Simulation summary

With r2SCAN, we obtain for intermetallic Ti5In(10-10) surface (No. 189) (film 17.5 angstroms in thickness) a work function of 3.07 eV.